{"compound": "amorphous-phase InGaZnO₄", "system": "O atom (bonded to 1 In, 1 Ga and 1 Zn; 3.51 Å from the defect) at interstitial H (charge -1; as a hydroxyl; nearest metals Zn at 2.4 Å, Ga at 2.5 Å, Ga at 2.5 Å, In at 2.7 Å and Zn at 3.2 Å)", "method": "LAK on r2SCAN geometries", "remark": "such values missed their lab check; a learned potential made the glass; metals trap two of the electrons, and in HSE06 such forms are almost never as stable as charge +1; includes a lasting rearrangement of the glass", "nuclear quadrupole coupling constant C_Q of ¹⁷O [MHz]": 4.11}
{"compound": "amorphous InGaZnO_x (In/Ga/Zn molar ratio 3/1/2)", "system": "O atom (bonded to 2 In and 1 Ga at 1.84 to 2.15 Å), pristine, quenched model 7", "method": "LAK on r2SCAN geometries", "remark": "such values missed their lab check; a learned potential made the glass", "nuclear quadrupole coupling constant C_Q of ¹⁷O [MHz]": 3.30}
{"compound": "amorphous InGaZnO_x (In/Ga/Zn molar ratio 4/1/1)", "system": "O atom (bonded to 3 In and 1 Ga at 1.84 to 2.46 Å), pristine, quenched model 2", "method": "r2SCAN with semicore states", "remark": "such values missed their lab check; a learned potential made the glass", "nuclear quadrupole coupling constant C_Q of ¹⁷O [MHz]": 1.73}
{"compound": "amorphous InGaZnO_x (In/Ga/Zn molar ratio 2/1/1)", "system": "O atom (bonded to 2 In and 1 Ga at 1.86 to 2.13 Å), pristine, quenched model 5", "method": "r2SCAN with semicore states", "remark": "such values missed their lab check; a learned potential made the glass", "nuclear quadrupole coupling constant C_Q of ¹⁷O [MHz]": 5.21}
{"compound": "amorphous In-Zn-O with In:Zn = 1:2", "system": "O atom (neighbours Zn at 2.09 Å (which has 4 O), In at 2.12 Å (5 O), Zn at 2.12 Å (4 O), In at 2.14 Å (6 O); 2.45 Å from the defect) at an O vacancy holding one H (charge +1; as H on metal; the missing O was bonded to 1 In and 2 Zn; nearest metals Zn at 1.9 Å, In at 2.0 Å, Zn at 2.0 Å, In at 3.2 Å and Zn at 3.3 Å)", "method": "LAK on r2SCAN geometries", "remark": "such values missed their lab check; a learned potential made the glass", "nuclear quadrupole coupling constant C_Q of ¹⁷O [MHz]": 1.82, "EFG asymmetry parameter η": 0.89}
{"compound": "amorphous In-Ga-Zn oxide (In:Ga:Zn = 2:2:1)", "system": "O atom (bonded to 1 In and 2 Ga at 1.88 to 2.14 Å), defect-free, quenched sample 6", "method": "r2SCAN with semicore states", "remark": "such values missed their lab check; a learned potential made the glass", "nuclear quadrupole coupling constant C_Q of ¹⁷O [MHz]": 6.24}
{"compound": "amorphous InGaZnO_x (In/Ga/Zn molar ratio 1/3/2)", "system": "O atom (bonded to 2 In and 1 Zn; 2.74 Å from the defect) at an O vacancy (charge 0; the missing O was bonded to 1 In, 1 Ga and 1 Zn; nearest metals Zn at 1.7 Å, In at 2.0 Å, Ga at 2.6 Å, Zn at 3.2 Å and Ga at 3.6 Å)", "method": "LAK on r2SCAN geometries", "remark": "such values missed their lab check; a learned potential made the glass", "nuclear quadrupole coupling constant C_Q of ¹⁷O [MHz]": 3.76}
{"compound": "amorphous Ga-Zn oxide (Ga:Zn = 1:1)", "system": "O atom (bonded to 2 Ga and 2 Zn at 1.90 to 2.35 Å), defect-free, quenched sample 1", "method": "r2SCAN with semicore states", "remark": "such values missed their lab check; a learned potential made the glass", "nuclear quadrupole coupling constant C_Q of ¹⁷O [MHz]": -3.81}
{"compound": "amorphous In-Ga-O with In:Ga = 1:2", "system": "O atom (bonded to 1 In and 3 Ga; 3.75 Å from the defect) at an O vacancy (charge +2; the missing O was bonded to 1 In and 2 Ga; nearest metals Ga at 2.1 Å, In at 2.1 Å, Ga at 2.2 Å, Ga at 2.6 Å and Ga at 3.4 Å)", "method": "r²SCAN", "remark": "such values missed their lab check; a learned potential made the glass; includes a lasting rearrangement of the glass", "nuclear quadrupole coupling constant C_Q of ¹⁷O [MHz]": -2.36, "EFG asymmetry parameter η": 0.74}
{"compound": "amorphous InGaZnO_x (In/Ga/Zn molar ratio 4/2/3)", "system": "O atom (bonded to 1 In, 1 Ga and 2 Zn; 3.92 Å from the defect) at an O vacancy (charge +2; the missing O was bonded to 1 Ga and 2 Zn; nearest metals Zn at 2.0 Å, Ga at 2.1 Å, Zn at 2.3 Å, In at 3.5 Å and Ga at 3.6 Å)", "method": "HSE06 on r2SCAN geometries", "remark": "such values missed their lab check; a learned potential made the glass", "nuclear quadrupole coupling constant C_Q of ¹⁷O [MHz]": -2.76}
{"compound": "amorphous In-Ga-O with In:Ga = 1:1", "system": "O atom (bonded to 1 In and 2 Ga at 1.86 to 2.09 Å), pristine, quenched model 3", "method": "HSE06 on r2SCAN geometries", "remark": "such values missed their lab check; a learned potential made the glass; the sign means little, as η is near 1", "nuclear quadrupole coupling constant C_Q of ¹⁷O [MHz]": -4.07}
{"compound": "amorphous-phase Ga₂O₃", "system": "O atom (bonded to 3 Ga; 2.93 Å from the defect) at interstitial H (charge -1; as a hydroxyl; nearest metals Ga at 2.6 Å, Ga at 2.6 Å, Ga at 2.8 Å, Ga at 2.9 Å and Ga at 3.1 Å)", "method": "LAK on r2SCAN geometries", "remark": "such values missed their lab check; a learned potential made the glass; metals trap two of the electrons, and in HSE06 such forms are almost never as stable as charge +1; includes a lasting rearrangement of the glass", "nuclear quadrupole coupling constant C_Q of ¹⁷O [MHz]": 5.61}
{"compound": "amorphous InGaZnO_x (In/Ga/Zn molar ratio 1/1/2)", "system": "O atom (bonded to 1 Ga and 2 Zn; 3.43 Å from the defect) at an O vacancy (charge 0; the missing O was bonded to 2 In and 2 Zn; nearest metals Zn at 1.7 Å, In at 1.8 Å, In at 2.5 Å, Zn at 2.6 Å and Zn at 3.5 Å)", "method": "HSE06 on r2SCAN geometries", "remark": "such values missed their lab check; a learned potential made the glass", "nuclear quadrupole coupling constant C_Q of ¹⁷O [MHz]": 5.16}
{"compound": "amorphous In-Zn-O with In:Zn = 1:3", "system": "O atom (bonded to 3 In and 2 Zn; to 3 In and 1 Zn without the defect; 3.35 Å from the defect) at an O vacancy (charge 0; the missing O was bonded to 2 In and 2 Zn; nearest metals In at 1.7 Å, Zn at 2.3 Å, In at 2.5 Å, Zn at 2.6 Å and Zn at 3.1 Å)", "method": "HSE06 on r2SCAN geometries", "remark": "such values missed their lab check; a learned potential made the glass; it may ionize in a larger cell; includes a lasting rearrangement of the glass", "nuclear quadrupole coupling constant C_Q of ¹⁷O [MHz]": 4.88}
{"compound": "amorphous In-Ga-Zn oxide (In:Ga:Zn = 1:1:4)", "system": "O atom (bonded to 1 In, 1 Ga and 1 Zn; to 1 In, 2 Ga and 1 Zn without the defect; 3.97 Å from the defect) at interstitial H (charge -1; as a hydroxyl; nearest metals Ga at 2.4 Å, Zn at 2.5 Å, Zn at 2.6 Å, Ga at 2.8 Å and Ga at 3.0 Å)", "method": "r²SCAN", "remark": "such values missed their lab check; a learned potential made the glass; it may ionize in a larger cell; metals trap two of the electrons, and in HSE06 such forms are almost never as stable as charge +1", "nuclear quadrupole coupling constant C_Q of ¹⁷O [MHz]": 3.78, "EFG asymmetry parameter η": 0.25}
{"compound": "amorphous InGaZnO_x (In/Ga/Zn molar ratio 2/1/2)", "system": "O atom (bonded to 1 In, 1 Ga and 1 Zn at 1.85 to 2.19 Å), pristine, quenched model 3", "method": "r2SCAN with semicore states", "remark": "such values missed their lab check; a learned potential made the glass", "nuclear quadrupole coupling constant C_Q of ¹⁷O [MHz]": 4.30}
{"compound": "amorphous In-Ga-Zn oxide (In:Ga:Zn = 10:1:1)", "system": "O atom (bonded to 3 In and 1 Ga at 1.87 to 2.43 Å), defect-free, quenched sample 2", "method": "LAK on r2SCAN geometries", "remark": "such values missed their lab check; a learned potential made the glass", "nuclear quadrupole coupling constant C_Q of ¹⁷O [MHz]": 3.71}
{"compound": "amorphous In-Ga-O with In:Ga = 3:1", "system": "O atom (bonded to 3 In and 1 Ga at 1.85 to 2.22 Å), pristine, quenched model 3", "method": "r2SCAN with semicore states", "remark": "such values missed their lab check; a learned potential made the glass", "nuclear quadrupole coupling constant C_Q of ¹⁷O [MHz]": 1.89}
{"compound": "amorphous InGaZnO_x (In/Ga/Zn molar ratio 2/3/1)", "system": "O atom (bonded to 2 In and 2 Ga; 4.00 Å from the defect) at interstitial H (charge +1; as a hydroxyl; nearest metals Ga at 2.4 Å, Zn at 2.8 Å, In at 2.8 Å, In at 3.4 Å and In at 3.5 Å)", "method": "LAK on r2SCAN geometries", "remark": "such values missed their lab check; a learned potential made the glass", "nuclear quadrupole coupling constant C_Q of ¹⁷O [MHz]": -2.78}